Simulation summary

Crystal	Symmetry	Case	Theory	Remark	²⁷Al principal hyperfine constant A$_{ii}$ (smallest in magnitude) [MHz]	Intermediate-magnitude principal component of A(²⁷Al) [MHz]	Principal ²⁷Al hyperfine coupling of largest magnitude [MHz]
2H-AlN	-	Ti substituting for Al paired with Zr substituting for Al, charge -1, spin 1/2, about Cs symmetry, nucleus: Al with 4 N at 1.84 to 1.90 Å, 3.27 Å from the atom with the most spin, mean of 2 alike	HSE06	the ground state is unsure; the isotropic part lacks core polarization	14.9	15.4	18.2
alpha-Al2O3	R-3c	C on O's site next to Mg on Al's site, charge -1, spin 1, about C1 symmetry, nucleus: Al with 5 O at 1.87 to 2.01 Å and 1 C at 1.90 Å, 1.9 Å from the atom with the most spin	HSE06	the isotropic part lacks core polarization	-23.7	-27.3	-28.5